r²SCAN run on rhombohedral ThHfZr2N4 [R3m] finished: magnetic moment per atom = 0.0 μ_B/atom